Computed values

When the reaction O-[C3H9Si]* + MoO2Cl2 → O-MoOCl2(O[C3H9Si])* at a full inhibitor layer of (dimethylamino)trimethylsilane (bound by SiMe3(NMe2) + H* → SiC3H9* + C2H7N; 2.0 per nm²) on OH/NH-covered β-Si₃N₄(0001), with 6.0 OH nm⁻² and 6.0 NH nm⁻² (1.50 nm² cell, gas at 10 Pa) is calculated with transition-state theory on rev-vdW-DF2//r2SCAN+rVV10 (remark: not checked against measurements; the slab has a lower form; with estimated vibrations), the log10[k(400 °C)/s⁻¹] for the adsorbed precursor state reacting is -4.7.
When interstitial He diffusion in TaN [P6̄m2] is calculated with r2SCAN+rVV10 on rescaled r2SCAN geometries (remark: not checked against measurements), the activation barrier for 3D migration neglecting zero-point vibrational energy is 2.61 eV and the ZPE-corrected 3D migration barrier (ZPE from r2SCAN) is 2.59 eV.
When a substrate-free Hf₀.₅Zr₀.₅O₂ film with a thickness of 6 cation layers, cut parallel to the (010) plane of the polar Pca21 crystal (polar axis c, Hf and Zr in alternate planes, in-plane lattice relaxed, with areas as cut, bare) is calculated with r2SCAN+rVV10 (remark: not checked against measurements), the surface energy σ (mean of both faces) is 2.19 J m⁻², the ΔE_tot w.r.t. the bulk P21/c phase is 642.4 meV per cation, the polymorph energy of the bulk from which the slab was cut, measured from the monoclinic (P21/c) bulk is 38.7 meV per cation and the abs(E_vac(top face) − E_vac(bottom face)) is 0.00 eV.
When the Oᵢ-Al_Ga associate in InGaZnO₄ [P2/m] (Ga and Zn ordered in rows, charge +1, spin 1/2, about Cs symmetry, nucleus: Ga with 5 O at 1.89 to 2.06 Å, 4.28 Å from the atom with the most spin) is calculated with HSE06 hybrid DFT (remark: the isotropic part lacks core polarization), the smallest-magnitude principal value of the ⁶⁹Ga hyperfine tensor is -0.99 MHz, the ⁶⁹Ga A-tensor eigenvalue of intermediate magnitude is -1.42 MHz and the gallium-69 hyperfine parameter along the principal axis of strongest coupling is -1.45 MHz.
When Ni on Ge's site at the 30° Shockley partial in Ge [Fd-3m] (Burgers vector 1/6⟨112⟩, line along ⟨110⟩, glide plane (111), core structure: glide set, with its core atoms paired along the line, one defect per 16.1 Å of line) is calculated with HSE06 on r2SCAN geometries (remark: the same calculation in r2SCAN missed its lab check in Si; an electronic state is unsure), the binding energy to the dislocation (positive = attractive) for a mid-gap Fermi level, charge state -2 at the core and -1 in the bulk is 0.92 eV, the segregation energy to the dislocation for charge state 0, sign chosen so that positive means attraction is 0.92 eV, the segregation energy to the dislocation for charge state -1, sign chosen so that positive means attraction is 0.90 eV and the segregation energy to the dislocation for charge state -2, sign chosen so that positive means attraction is 0.94 eV.
When the gas-phase reaction YCp3(OH2) → YCp3 + H2O is calculated with ωB97M(2)//PBE0-D3(BJ) (remark: not checked against measurements), the bond dissociation enthalpy (BDE) at 298 K is 50.3 kJ/mol.
We ran ωB97M-V//ωB97X-D3(BJ) on the gas-phase dissociative ionization e⁻ + V(vinyl)Cl3 → V(vinyl)Cl2 + Cl⁺ + 2 e⁻ (remark: not checked against measurements) and found that its thermodynamic threshold (T = 0 K) is 16.00 eV.
We ran DFT-LDA on HfO₂:La,Nb (6.25 and 6.25 cat%, respectively) in the monoclinic P21/c phase (stress-free, one quasi-random Hf28La2Nb2O64 cell) (remark: not checked against measurements) and found that its direction-averaged optical permittivity is 5.12.
We ran r2SCAN meta-GGA on a Ge_Al center in sapphire (Al₂O₃) (charge -1) and found that its Ge self-force constant along the softest principal axis is 10.0 eV/Å², its Ge self-force constant in the principal direction of intermediate stiffness is 14.8 eV/Å² and its on-site IFC of Ge (stiffest axis) is 14.8 eV/Å².
When the reaction hexyne → C6H9* + H* (by C-H scission; hexyne = 3-hexyne) on clean C54-TiSi₂(001) (1.57 nm² cell) is calculated with optB88-vdW//r2SCAN+rVV10 (remark: r2SCAN+rVV10 missed its lab check on barriers; the adsorbed molecule has a nearly broken bond; the slab has a lower form), the activation barrier relative to the adsorbed state is 0.62 eV.
We ran r2SCAN+rVV10 on a surface Ru atom (bonded to 2 H, 6 Al and 4 Ru, and to B of the adsorbate; 0.2 Å above the adsorbate-free surface's top heavy atom) beside reacted B2H6 (split into B2H4 (on Ru) and 2 × H (on Ru)) on bare RuAl(110) (coverage 1.00 per nm²) (remark: other products may be lower) and found that its smallest bond length d(Ru–H) is 1.69 angstrom, its d_max(Ru–H) is 1.78 angstrom, its smallest bond length d(Ru–Al) is 2.59 angstrom, its d_max(Ru–Al) is 2.75 angstrom, its minimum bond distance r_min(Ru–Ru) is 2.93 angstrom and its largest bond length d(Ru–Ru) is 3.12 angstrom.
When nitrogen incorporated in place of oxygen in an amorphous In-Zn-O network (In-to-Zn ratio of 1 to 1) (at an O site originally bonded to In at 2.08 Å, In at 2.12 Å, In at 2.15 Å) is calculated with HSE06 hybrid DFT (remark: a learned potential made the glass; not checked against measurements, and a related check on crystals missed; a single hole may be bound too weakly; one site in one model; may include the glass's own relaxation), the E_CBM - E(0/-) is 0.33 eV and the E(0/-) - E_VBM is 1.61 eV.
We ran r2SCAN ΔSCF on r2SCAN+rVV10 geometries on an O atom (bonded to H and S; donating an H bond to O) of intact adsorbed MeSO3H on Ru(0001)-p(2×2)-O (θ = 1/4, hcp sites) (coverage 0.99 per nm²) (remark: not checked against measurements; at best metastable, as a reacted form is lower) and found that its core-level O 1s binding-energy shift (relative to O bonded to H and S in gaseous MeSO3H, after adding the adsorbate-free surface's work function) is -2.01 eV, its initial-state part of the O 1s shift (relative to O bonded to H and S in gaseous MeSO3H, after adding the adsorbate-free surface's work function) is 0.18 eV and its final-state (screening) part of the O 1s shift (relative to O bonded to H and S in gaseous MeSO3H, after adding the adsorbate-free surface's work function) is -2.19 eV.
We ran r2SCAN meta-GGA on an O atom (bonded to 3 Ga; 2.72 Å from the defect) at interstitial H (charge +1; as a hydroxyl; nearest metals Ga at 2.3 Å, Zn at 2.4 Å, Ga at 3.3 Å, Zn at 3.3 Å and Zn at 3.4 Å) in amorphous oxide with a metal composition of In:Ga:Zn = 1:3:2 (remark: such values missed their lab check; a learned potential made the glass) and found that its ¹⁷O quadrupole coupling C_Q (eQV_zz/h) is 5.72 MHz and its asymmetry parameter of the nuclear quadrupole interaction is 0.17.
We ran rev-vdW-DF2 on N(CH3)3 adsorbed on Ni-terminated δ-Ni2Si(100) (axes b < a < c) (remark: this method missed its lab check on binding energies) and found that its harmonic-oscillator adsorption free energy at 10 Pa, 200 °C is -0.22 eV, its harmonic-oscillator adsorption free energy at 10 Pa, 300 °C is 0.03 eV and its harmonic-oscillator adsorption free energy at 10 Pa, 400 °C is 0.28 eV.
We ran transition-state theory on r2SCAN+rVV10 on the reaction O-H* + HfCpCl3 → O-HfCl3* + CpH (HfCpCl3 = trichloro(cyclopentadienyl)hafnium) at a full inhibitor layer of acetic acid (bound by AcOH + OH* → C2H3O2* + H2O; 3.4 per nm²) on amorphous SiO₂ with 4.1×10¹⁴ OH/cm² (1.45 nm² cell, gas at 10 Pa) (remark: not checked against measurements; one patch of a glass that a learned potential made; the slab has a lower form; with estimated vibrations) and found that its log10 of the pre-exponential factor for the reaction from the adsorbed state in s⁻¹ at 250 °C is 13.2 and its log10[k(250 °C)/s⁻¹] for the adsorbed precursor state reacting is -9.6.
We ran rev-vdW-DF2 on an adlayer of tmeda on Si-terminated NiSi2(111) (1.15 nm² cell, tmeda: tetramethylethylenediamine) (remark: not checked against measurements) and found that its ΔE_ads per adsorbate (mean, 0.9 nm^-2, negative = exothermic) is -1.52 eV and its ΔE_ads per adsorbate (mean, 2.6 nm^-2, negative = exothermic) is -1.26 eV.
We ran r2SCAN-D4//ωB97X-D3(BJ) on LaFCl⁺ formation from gas-phase LaFCl₂ (e⁻ + LaFCl₂ → LaFCl⁺ + Cl + 2e⁻) (remark: not checked against measurements) and found that its thermodynamic threshold (T = 0 K) is 11.08 eV.
When a Zn atom (bonded to 4 O; 3.16 Å from the defect) at interstitial H (charge -1; as H on metal; nearest metals Zn at 1.6 Å, In at 2.1 Å, Zn at 2.5 Å, Ga at 2.5 Å and Zn at 3.2 Å) in amorphous oxide with a metal composition of In:Ga:Zn = 2:1:2 is calculated with HSE06 on r2SCAN geometries (remark: such values missed their lab check; a learned potential made the glass; usually not the lowest form at this charge; includes a lasting rearrangement of the glass), the ⁶⁷Zn NMR quadrupolar coupling parameter C_Q is 13.9 MHz.
We ran r2SCAN+rVV10 on a full inhibitor layer of thiophene (bound by thiophene → C4H3S* + ½ H2) on bare Cu(111) surface (1.48 nm² cell, 4.7 molecules per nm²) (remark: this method missed its lab check on layers' densities and losses; the full layer is unfavourable at 200 °C and 100 Pa) and found that its average energy change of the reaction per molecule is -0.20 eV and its reaction energy of putting back the most weakly held molecule is 0.01 eV.
When the reaction Ge2H6(g) → GeH3* + GeH3* (dissociative adsorption; GeH3 goes to the Ge atom and GeH3 to the Si atom) at the two atoms of one dimer (bare Ge and bare Si) on otherwise H-terminated Ge(001)-(2×1) (2.56 nm² cell) is calculated with rev-vdW-DF2//r2SCAN+rVV10 (remark: not checked against measurements), the adsorption energy before reaction (negative if bound) is -0.55 eV and the reaction energy ΔE, separated reactants → product, at the most favorable site found is -2.01 eV.
When an isolated neutral V–W atom pair (lowest electronic state found) is calculated with scalar-relativistic r2SCAN, the excitation energy from the lowest to the next electron configuration found at 0.3 Å is 0.85 eV, the excitation energy from the lowest to the next electron configuration found at 0.35 Å is 0.62 eV, the excitation energy from the lowest to the next electron configuration found at 0.4 Å is 0.38 eV, the excitation energy from the lowest to the next electron configuration found at 0.45 Å is 0.20 eV, the excitation energy from the lowest to the next electron configuration found at 0.5 Å is 0.27 eV and the excitation energy from the lowest to the next electron configuration found at 0.6 Å is 0.16 eV.
When GeH₂Br₂ → GeH₂Br + Br (gas phase) is calculated with CCSD(T)//ωB97X-D3(BJ) (remark: not checked against measurements), the bond dissociation energy (BDE) at 0 K is 3.42 eV.
We ran HSE06 on r2SCAN geometries on an O atom (bonded to 2 In and 2 Zn; to 1 In and 2 Zn without the defect; 3.30 Å from the defect) at an O vacancy holding two H (charge +2; as one H on metal and a hydroxyl; the missing O was bonded to 2 In and 2 Zn; nearest metals In at 2.0 Å, Zn at 2.1 Å, In at 2.7 Å, Zn at 3.3 Å and Zn at 3.4 Å) in In-Zn-O in the amorphous phase (In:Zn at. ratio 2:1) (remark: such values missed their lab check; a learned potential made the glass) and found that its ¹⁷O quadrupole coupling C_Q (eQV_zz/h) is 3.28 MHz.